* amorphous In-Ga-Zn-O (In:Ga:Zn = 1:4:1), O atom (neighbours Ga at 1.84 Å (which has 4 O), Ga at 1.89 Å (4 O), Zn at 1.96 Å (4 O)), defect-free quenched configuration #7: r2SCAN (remark: not checked against measurements; a learned potential made the glass) O 1s binding energy shift in the initial-state approximation, relative to the O mean in the pristine film 0.10 eV
* amorphous In-Ga-Zn-O (In:Ga:Zn = 4:1:1), O atom (neighbours Ga at 1.88 Å (which has 4 O), Ga at 1.96 Å (4 O), Zn at 2.15 Å (3 O), In at 2.16 Å (5 O); 2.33 Å from the defect) at an O vacancy (charge 0; the missing O was bonded to 2 In, 1 Ga and 1 Zn; nearest metals Zn at 1.7 Å, Ga at 2.0 Å, In at 2.4 Å, In at 2.6 Å and Ga at 3.2 Å): r2SCAN (remark: not checked against measurements; a learned potential made the glass; with the core hole its sign may differ) O 1s binding energy shift in the initial-state approximation, relative to the O mean in the pristine film 1.10 eV, initial-state chemical shift of the O 1s XPS binding energy from the same atom's defect-free value 0.58 eV
* amorphous In-Zn mixed oxide with a molar In-to-Zn ratio of 2:1, O atom (bonded to 2 In and 2 Zn; 3.18 Å from the defect) at interstitial H (charge -1; as H on metal; nearest metals In at 1.9 Å, In at 2.0 Å, Zn at 2.5 Å, Zn at 2.8 Å and In at 3.0 Å): r2SCAN (remark: not checked against measurements; a learned potential made the glass; usually not the lowest form at this charge; without the cell's charged background, about 0.2 eV higher per unit of positive charge; with the core hole its sign may differ) O 1s binding energy shift in the initial-state approximation, relative to the O mean in the pristine film 0.36 eV, initial-state chemical shift of the O 1s XPS binding energy from the same atom's defect-free value 0.15 eV
* amorphous In-Ga-Zn oxide (In:Ga:Zn = 5:1:6), O atom (bonded to 1 Ga and 3 Zn; 3.63 Å from the defect) at interstitial H (charge -1; as H on metal; nearest metals Zn at 1.6 Å, Zn at 1.7 Å, In at 3.1 Å, In at 3.4 Å and Zn at 3.4 Å): r2SCAN (remark: not checked against measurements; a learned potential made the glass; usually not the lowest form at this charge; includes a lasting rearrangement of the glass; without the cell's charged background, about 0.2 eV higher per unit of positive charge; with the core hole its sign may differ) O 1s binding energy shift in the initial-state approximation, relative to the O mean in the pristine film 0.28 eV, initial-state chemical shift of the O 1s XPS binding energy from the same atom's defect-free value -0.47 eV
* amorphous Ga-Zn mixed oxide with a molar Ga-to-Zn ratio of 5:1, O atom (bonded to 3 Ga; 2.56 Å from the defect) at an O vacancy with one H 2.2 Å away (charge -1; as H on metal; the missing O was bonded to 2 Ga and 1 Zn; the metals nearest to the vacant site are Ga at 1.6 Å, Ga at 1.7 Å, Zn at 2.4 Å, Ga at 3.0 Å and Ga at 3.1 Å): r2SCAN (remark: not checked against measurements; a learned potential made the glass; metals trap two of the electrons; without the cell's charged background, about 0.2 eV higher per unit of positive charge; with the core hole its sign may differ) O 1s binding energy shift in the initial-state approximation, relative to the O mean in the pristine film 0.53 eV, initial-state chemical shift of the O 1s XPS binding energy from the same atom's defect-free value 0.09 eV
* amorphous In-Ga mixed oxide with a molar In-to-Ga ratio of 1:1, O atom (bonded to 2 In and 1 Ga; to 3 In and 1 Ga without the defect; 2.53 Å from the defect) at an O vacancy holding one H (charge +1; as H on metal; the missing O was bonded to 3 In and 1 Ga; nearest metals In at 2.5 Å, In at 2.5 Å, In at 2.7 Å, Ga at 2.7 Å and In at 3.0 Å): r2SCAN (remark: not checked against measurements; a learned potential made the glass; includes a lasting rearrangement of the glass; without the cell's charged background, about 0.2 eV higher per unit of positive charge; with the core hole its sign may differ) O 1s binding energy shift in the initial-state approximation, relative to the O mean in the pristine film -0.31 eV, initial-state chemical shift of the O 1s XPS binding energy from the same atom's defect-free value -0.40 eV
* amorphous In-Ga mixed oxide with a molar In-to-Ga ratio of 1:2, O atom (neighbours Ga at 1.78 Å (which has 4 O), Ga at 1.79 Å (4 O); 3.12 Å from the defect) at an O vacancy (charge +2; the missing O was bonded to 2 In and 1 Ga; nearest metals In at 2.2 Å, In at 2.3 Å, Ga at 2.8 Å, Ga at 3.3 Å and Ga at 3.5 Å): r2SCAN (remark: not checked against measurements; a learned potential made the glass; includes a lasting rearrangement of the glass; without the cell's charged background, about 0.2 eV higher per unit of positive charge; with the core hole its sign may differ) O 1s binding energy shift in the initial-state approximation, relative to the O mean in the pristine film -0.51 eV, initial-state chemical shift of the O 1s XPS binding energy from the same atom's defect-free value -1.16 eV
* amorphous In-Ga mixed oxide with a molar In-to-Ga ratio of 1:5, O atom (bonded to 1 In and 2 Ga; to 3 Ga without the defect; 3.99 Å from the defect) at interstitial H (charge -1; as a hydroxyl; nearest metals Ga at 2.6 Å, Ga at 2.6 Å, Ga at 2.7 Å, Ga at 2.8 Å and Ga at 3.0 Å): r2SCAN (remark: not checked against measurements; a learned potential made the glass; metals trap two of the electrons, and in HSE06 such forms are almost never as stable as charge +1; includes a lasting rearrangement of the glass; without the cell's charged background, about 0.2 eV higher per unit of positive charge; with the core hole its sign may differ) O 1s binding energy shift in the initial-state approximation, relative to the O mean in the pristine film -0.83 eV, initial-state chemical shift of the O 1s XPS binding energy from the same atom's defect-free value -1.25 eV